Calculated properties

monoclinic Na2PmDyTe4 (P2/m) by r²SCAN+rVV10 shifted to the HSE06 gap → refractive index at long wavelengths 2.64, electronic permittivity 6.98, refractive index at 589 nm 3.02, birefringence at long wavelengths 0.180, birefringence at 589 nm 0.340, onset of direct absorption at 1 per μm 2.73 eV
RbUO3Br (P21/m) by r²SCAN shifted to the HSE06 gap+SOC → refractive index at long wavelengths 1.86, electronic permittivity 3.46, refractive index at 589 nm 1.93, birefringence at long wavelengths 0.081, birefringence at 589 nm 0.147, Abbe number 14
trigonal KSrCuF6 (P312) by r²SCAN shifted to the HSE06 gap → refractive index at long wavelengths 1.51, electronic permittivity 2.27, refractive index at 589 nm 1.53, birefringence at long wavelengths 0.005, birefringence at 589 nm 0.004, Abbe number 27
tetragonal K2(N3)I (P4/mbm) by r²SCAN shifted to the HSE06 gap → refractive index at long wavelengths 1.77, electronic permittivity 3.13, refractive index at 589 nm 1.81, birefringence at long wavelengths 0.209, birefringence at 589 nm 0.233, Abbe number 27